DFT results

SiF4 on an unsupported h-BN monolayer, non-dissociative adsorption, θ = 0.74 nm⁻² / ωB97M-V//r2SCAN+rVV10 (remark: not checked against measurements) / binding energy to the surface (negative if bound) -0.26 eV
gaseous SiMe2(NEtMe), name: (ethylmethylamido)dimethylsilicon / r2SCAN-D4//ωB97X-D3(BJ) (remark: not checked against measurements) / vertical ionisation energy (VIE) 6.34 eV / adiabatic IP 5.46 eV / vertical electron affinity EA_v 0.07 eV / adiabatic electron affinity (AEA) 0.68 eV / anion vertical detachment energy 1.44 eV
amorphous Si3N4, surface groups: 4.3 NH2/nm² + 4.3 NH/nm², reaction N-H* + MoOF4 → N-MoOF3* + HF at a full inhibitor layer of acetic acid (bound by AcOH + NH2* → C2H3O2* + NH3; 4.3 per nm²), 1.16 nm² supercell, gas pressure 10 Pa / transition-state theory on optB88-vdW//r2SCAN+rVV10 (remark: not checked against measurements; its edge-sharing tetrahedra may be unusually reactive; one patch of a glass that a learned potential made; the slab has a lower form; with estimated vibrations) / kB T² d ln k_des/dT for the gaseous product at 400 °C 0.46 eV / common logarithm of k_des in s⁻¹ for the volatile product at 400 °C 10.7
amorphous SiO2 with 4.1 OH per nm², reaction O-H* + HfCl4 → O-HfCl3* + HCl at a full inhibitor layer of 1,2,4-triazole (bound by triazole + OH* → C2H2N3* + H2O; 3.4 per nm²), less one molecule per cell,, 1.45 nm² cell, gas at 10 Pa / transition-state theory on optB88-vdW//r2SCAN+rVV10 (remark: not checked against measurements; one patch of a glass that a learned potential made; the slab has a lower form; with estimated vibrations) / Arrhenius activation energy for reaction from the adsorbed state (250 °C) 0.78 eV / log10 of the surface reaction rate constant relative to the adsorbed state, k in s⁻¹, T = 250 °C 5.6 / log10 of the reverse rate constant in s⁻¹ at 250 °C 5.4 / kB T² d ln k_des/dT for the gaseous product at 250 °C 0.44 eV / common logarithm of k_des in s⁻¹ for the volatile product at 250 °C 11.4 / log10 of the fraction of impinging molecules that react at 250 °C 0.0
amorphous In-Ga oxide (In:Ga = 1:5), Ga atom (bonded to 4 O; 3.79 Å from the defect) at an O vacancy (charge 0; the missing O was bonded to 3 Ga; nearest metals Ga at 1.5 Å, Ga at 1.8 Å, Ga at 2.1 Å, Ga at 3.2 Å and Ga at 3.5 Å) / HSE06 on r2SCAN geometries (remark: such values missed their lab check; a learned potential made the glass; the sign means little, as η is near 1) / ⁷¹Ga quadrupolar coupling constant C_Q 7.9 MHz
diamond-cubic Ge (space group #227), substitutional gallium impurity / DD-RSH-CAM + a hydrogenic model with r2SCAN's band mass (remark: an unsure finite-size correction; spin-orbit coupling matters here, and is left out; this method missed its lab check) / (0/-) charge transition level above the VBM 0.01 eV / (0/-) charge transition level below the CBM 0.70 eV [measured: Ge (Fd-3m): defect level above the valence band 0.011 eV (for Ga, shallow acceptor), defect level above the valence band 0.01 eV (for Ga, acceptor, approximate value)]
amorphous In-Zn oxide (In:Zn = 1:1), In atom (neighbours O at 2.04, 2.13, 2.16, 2.25 and 2.33 Å; nearest metal Zn at 3.01 Å; 5.35 Å from the defect) at an O vacancy (charge +1; the missing O was bonded to 2 In and 1 Zn; nearest metals In at 2.0 Å, Zn at 2.1 Å, In at 2.3 Å, In at 3.1 Å and Zn at 3.8 Å) / HSE06 on r2SCAN geometries (remark: not checked against measurements; a learned potential made the glass; it may ionize in a larger cell; this method's Ga and In couplings were 30 to 70% too small in two measured radicals; the isotropic part lacks core polarization; this form is never the stable one in HSE06) / isotropic hyperfine constant A_iso of ¹¹⁵In 63.9 MHz / smallest-magnitude principal value of the ¹¹⁵In hyperfine tensor 62.5 MHz / ¹¹⁵In HFCC (intermediate-magnitude principal component) 63.0 MHz / largest-magnitude eigenvalue of the In-115 hyperfine matrix 66.2 MHz
Si dangling bond (backed by two Si and one O) near the interface of SiO2 on Si(001) (model 3), 0.7 Å into the Si from interface 2, total charge 0, reaction: Si• + HF → Si-F + H / LC-ωPBE (remark: one path at one site in one model; the released atom ends up bonded, not free; not checked against measurements) / reaction energy ΔEr (EFS − EIS) -0.71 eV
Ca in place of Al at the 180° domain wall on (10-10) in wurtzite AlN, the zigzag inversion boundary IDB*, charge -1, one defect per 185 Å² of wall, wall moving held flat / r2SCAN on r2SCAN+rVV10 geometries (remark: not checked against measurements) / domain-wall motion barrier without the defect, for the same wall area 6.017 eV
splitting of a free RuF(CO)2 molecule into neutral Ru(CO)2 and F fragments / B2GP-PLYP-D3(BJ)//ωB97X-D3(BJ) (remark: not checked against measurements) / dissociation energy at 0 K 4.57 eV
amorphous 4:2:3 indium-gallium-zinc oxide, In atom (bonded to 6 O; 3.63 Å from the defect) at interstitial H (charge -1; as H on metal; nearest metals Ga at 1.8 Å, In at 1.8 Å, Zn at 2.5 Å, In at 2.8 Å and Ga at 2.8 Å) / DFT-r2SCAN (remark: not checked against measurements; a learned potential made the glass; usually not the lowest form at this charge; without the cell's charged background, about 0.2 eV higher per unit of positive charge; with the core hole its sign may differ) / In 1s binding energy shift in the initial-state approximation, relative to the In mean in the pristine film -0.57 eV / initial-state In 1s core-level shift (CLS) from the same atom's binding energy in the pristine structure -0.23 eV
m-Hf0.5Zr0.5O2 (100) slab in vacuum (P21/c, 6 cation layers), Hf and Zr ordered on alternate planes, bare 1×2 slab / one-shot HSE06 on r2SCAN+rVV10 orbitals and geometries (remark: not checked against measurements; the k-mesh can miss a band edge) / two-surface average ionization energy (IE) 8.27 eV / E_vac − E_CBM averaged over both faces 3.10 eV / theoretical bandgap (counting any surface states) 5.17 eV
O vacancy with added NH near the interface of amorphous Al2O3 on amorphous InGaZnO4, 2.4 Å from interface 1 on the amorphous InGaZnO4 side / DFT-HSE06 (remark: one site in one model; a nearby site is lower; a lower state of another sort isn't counted; a lower structure may be missing; not checked against measurements) / binding energy of NH at the defect relative to a free NH radical (positive if bound), same charge +2 before and after 1.96 eV / binding energy of NH relative to the isolated radical (Fermi energy at the a-InGaZnO4 valence-band maximum, positive if favourable) 1.96 eV / binding energy EB w.r.t. an isolated NH radical (EF = (EC + EV)/2 in a-InGaZnO4, positive means bound) 2.32 eV / binding energy of NH relative to the free radical (Fermi energy at the a-InGaZnO4 conduction-band minimum, positive if favourable) 4.94 eV
Cu2O (space group #224), sulfur atom occupying an oxygen lattice site, Δμi = 0 for all elements, relative to the elemental phases / rev-vdW-DF2 with HSE06 band edges (remark: not converged with the cell's size; not checked against measurements) / ΔHf (EF = E_VBM + Eg/2) 1.53 eV / most stable charge state with the Fermi level at midgap 0.00 e
HfC (space group #225), copper impurity atoms dissolved, rich limits from the elemental reference phases or the onset of spontaneous vacancy formation, neglecting secondary compound phases / PBEsol on r2SCAN geometries (remark: the same calculation in r2SCAN missed its lab check) / equilibrium activation energy Q for diffusion via C vacancies in the Hf-rich limit, measured from its lowest-energy site 3.19 eV / Q (V_C mechanism, equilibrium, C-rich, from the most stable site) 4.41 eV
neutral Ru atom interacting with a neutral Pd atom in vacuum, in the lowest electronic state located / scalar-relativistic r2SCAN / highest occupied one-electron energy level at an internuclear separation of 0.8 Å -4.08 eV / highest occupied one-electron energy level at an internuclear separation of 0.9 Å -4.33 eV / highest occupied one-electron energy level at an internuclear separation of 1 Å -4.28 eV / highest occupied one-electron energy level at an internuclear separation of 1.1 Å -4.41 eV / highest occupied one-electron energy level at an internuclear separation of 1.2 Å -4.19 eV / highest occupied one-electron energy level at an internuclear separation of 1.3 Å -3.88 eV